Within r²SCAN, the (103) surface of TbMnSi [P4/nmm] (ending in Si over Tb, Mn and Si) (remark: 4f moments left out) is found to have a local moment on the manganese atoms nearest the surface of 3.63 Bohr magnetons. The (01-12) surface of Ca3IrO6 [R-3] (ending in CaO2 over Ca) was studied in r²SCAN, where its local moment on the iridium atoms nearest the surface equals 1.10 Bohr magnetons. the Li3SrMnN3(10-14) surface [R-3, rhombohedral] (terminated by Li (out of LiN) over N (out of LiN) and Li) was studied in r²SCAN, where its local moment on the manganese atoms nearest the surface equals 0.85 Bohr magnetons. The (100) face of CrF4 (chromium tetrafluoride) [C2/c, monoclinic] (terminated by F over F and CrF) was studied in r2SCAN+U+rVV10, where its local moment on the chromium atoms nearest the surface equals 1.55 Bohr magnetons. Within r²SCAN, the (001) surface of LiLa2OsO6 [P21/c] (ending in half a plane of La2O2 over 2 O, LiOs, 2 O, La2O2 and 2 O) is found to have a local moment on the osmium atoms nearest the surface of 1.25 Bohr magnetons. the Y2NiAlO6(010) surface [P21/c, monoclinic] (terminated by O over O and Y) was studied in r2SCAN+U, where its local moment on the nickel atoms nearest the surface equals 0.99 Bohr magnetons. The (010) surface of C28H22CuN8O6 [P-1] (ending in H over O (out of CHO), H, half a plane of H, H, 2 N, C, CH (out of CHO) and O) was studied in r2SCAN+rVV10, where its local moment on the copper atoms nearest the surface equals 0.64 Bohr magnetons. the Cs2Fe(SO4)2·6H2O(10-2) surface [P21/c, monoclinic] (terminated by a half layer of H over a half layer of H and H) was studied in r2SCAN+U, where its local moment on the iron atoms nearest the surface equals 3.50 Bohr magnetons. the juangodoyite Na2Cu(CO3)2(102) surface (terminated by NaO over O) was studied in r²SCAN, where its local moment on the copper atoms nearest the surface equals 0.62 Bohr magnetons. The (010) surface of Ba2F5 [Ibam] (ending in F over Ba) was studied in r²SCAN, where its local moment on the fluorine atoms nearest the surface equals 0.48 Bohr magnetons. Within r²SCAN, the (0001) surface of MnTa4S8 [P63/mmc] (ending in half a plane of Mn over 4 S) is found to have a local moment on the manganese atoms nearest the surface of 3.99 Bohr magnetons. The (101) surface of MnFe2AuN [P4/mmm] (ending in half a plane of MnFe over FeAuN) was studied in r²SCAN, where its local moment on the manganese atoms nearest the surface equals 3.64 Bohr magnetons and its local moment on the iron atoms nearest the surface equals 2.88 Bohr magnetons. the MnSn3(100) surface [Cmce, orthorhombic] (terminated by 2 Sn over Mn) was studied in r²SCAN, where its local moment on the manganese atoms nearest the surface equals 3.76 Bohr magnetons. Within r²SCAN, the Ho2FeC4(110) surface [Ibam, orthorhombic] (terminated by Ho over C) (remark: 4f moments left out) is found to have a local moment on the iron atoms nearest the surface of 0.42 Bohr magnetons. the double perovskite La2NiIrO6(010) surface (terminated by a half layer of O over a half layer of O and La) was studied in r²SCAN, where its local moment on the nickel atoms nearest the surface equals 1.40 Bohr magnetons and its local moment on the iridium atoms nearest the surface equals 0.69 Bohr magnetons. the TiMnSi2(110) surface [Pbam, orthorhombic] (terminated by 2 Si over 2 Ti) was studied in r²SCAN, where its local moment on the manganese atoms nearest the surface equals 3.14 Bohr magnetons. Within r²SCAN, the Nb3VSe6(0001) surface [P6322, hexagonal] (terminated by a half layer of V over 3 Se) is found to have a local moment on the vanadium atoms nearest the surface of 2.39 Bohr magnetons. Within r2SCAN+rVV10, the C8H7CoN3O2S2(010) surface [P-1, triclinic] (terminated by H (out of HN) over H, S, a half layer of C, H (out of CH2), CHO (out of C3HO), 2 C (out of C3HO), N, CH (out of CH2), a half layer of C, H, N (out of HN) and CS) is found to have a local moment on the cobalt atoms nearest the surface of 2.38 Bohr magnetons. Within r²SCAN, the CaVO3(10-11) surface [R-3c, rhombohedral] (terminated by a half layer of CaO over O) is found to have a local moment on the vanadium atoms nearest the surface of 0.30 Bohr magnetons. the CaMnF6(100) surface [Fm-3m, cubic] (terminated by F over CaMnF4) was studied in r2SCAN+U, where its local moment on the manganese atoms nearest the surface equals 2.42 Bohr magnetons. the Mg2RuO4(110) surface [P4122, tetragonal] (terminated by a half layer of Mg over Mg2Ru2O6) was studied in r²SCAN, where its local moment on the ruthenium atoms nearest the surface equals 1.06 Bohr magnetons. Within r²SCAN, the NbCoIrZn(110) surface [F-43m, cubic] (terminated by NbCoIrZn over NbCoIrZn) is found to have a local moment on the cobalt atoms nearest the surface of 1.68 Bohr magnetons. Within r²SCAN, the BaPr2MnS5(001) surface [I4/mcm, tetragonal] (terminated by a half layer of BaMn over 2 S) (remark: 4f moments left out) is found to have a local moment on the manganese atoms nearest the surface of 3.97 Bohr magnetons. the Sr3MnSi2O8(0001) surface [P-3m1, trigonal] (terminated by O over a half layer of Sr and Si) was studied in r2SCAN+U, where its local moment on the manganese atoms nearest the surface equals 4.17 Bohr magnetons.